1. ordered W0.5Mo0.5S0.5Te1.5 (P3m1), +2% biaxial strain in the (0001) plane: rev-vdW-DF2 out-of-plane strain normal to (0001) -0.977 %